Computed values

A two-dimensional (2D) nanosheet of TiSnW2S4Se4 was studied in GGA-PBE, where its avg. NN distance r_NN equals 2.487 angstrom, its height difference Δz between the highest and lowest atoms equals 3.420 angstrom, its cell parameter a equals 6.747 angstrom, its b-axis lattice constant equals 12.26 angstrom, its mean separation ⟨d⟩ between titanium and its 6 closest neighbors equals 2.544 angstrom and its mean separation ⟨d⟩ between tin and its 6 closest neighbors equals 2.667 angstrom.
Within PBE+D3(BJ), a two-dimensional (2D) nanosheet of δ-GaSe (P63mc) (4-layer) is found to have an avg. NN distance r_NN of 2.467 angstrom, a height difference Δz between the highest and lowest atoms of 28.70 angstrom and a mean interlayer distance of 7.955 angstrom.
The (010) face of HfZrTiN3 (Imm2) (slab thickness = 4.4 Å) was studied in GGA-PBEsol, where its avg. NN distance r_NN equals 2.140 angstrom, its film thickness t from the outermost nuclear positions equals 2.441 angstrom and its closest atom–atom distance equals 2.108 angstrom.
The (100) surface of InBi (P4/nmm) (7.4 Å film) was studied in GGA-PBE, where its avg. NN distance r_NN equals 3.252 angstrom, its film thickness t from the outermost nuclear positions equals 4.948 angstrom and its closest atom–atom distance equals 3.189 angstrom.
The (100) face of NbWMo (Fmm2) (slab thickness = 8.0 Å) was studied in GGA-PBE, where its avg. NN distance r_NN equals 2.599 angstrom, its film thickness t from the outermost nuclear positions equals 6.343 angstrom and its closest atom–atom distance equals 2.472 angstrom.
Within GGA-PBE, the (110) face of LiTiO2 (P4/mmm) (slab thickness = 4.2 Å) is found to have an avg. NN distance r_NN of 1.988 angstrom, a film thickness t from the outermost nuclear positions of 2.314 angstrom and a closest atom–atom distance of 1.979 angstrom.
The (100) face of TiVO4 (Cmmm) (slab thickness = 6.5 Å) was studied in GGA-PBE, where its avg. NN distance r_NN equals 1.832 angstrom, its film thickness t from the outermost nuclear positions equals 6.089 angstrom and its closest atom–atom distance equals 1.737 angstrom.
The (110) face of TiVGe2Si2 (F222) (slab thickness = 10.3 Å) was studied in GGA-PBEsol, where its avg. NN distance r_NN equals 2.495 angstrom, its film thickness t from the outermost nuclear positions equals 9.629 angstrom and its closest atom–atom distance equals 2.405 angstrom.
Within GGA-PBE, the (100) face of Co3NiCu2 (C2/m) (slab thickness = 4.1 Å) is found to have an avg. NN distance r_NN of 2.405 angstrom, a film thickness t from the outermost nuclear positions of 2.361 angstrom and a closest atom–atom distance of 2.347 angstrom.
The (100) surface of CuV2O6 (P-1) (6.9 Å film) was studied in GGA-PBEsol, where its avg. NN distance r_NN equals 1.708 angstrom, its film thickness t from the outermost nuclear positions equals 5.578 angstrom and its closest atom–atom distance equals 1.657 angstrom.
Within DFT-LDA, the (11-20) face of ordered CdSe0.5Te0.5 (P3m1) (slab thickness = 6.6 Å) is found to have an avg. NN distance r_NN of 2.600 angstrom, a film thickness t from the outermost nuclear positions of 4.922 angstrom and a closest atom–atom distance of 2.534 angstrom.
The (100) surface of Hf4CN2 (I4/mmm) (4.5 Å film) was studied in DFT-LDA, where its avg. NN distance r_NN equals 2.201 angstrom, its film thickness t from the outermost nuclear positions equals 2.384 angstrom and its closest atom–atom distance equals 2.168 angstrom.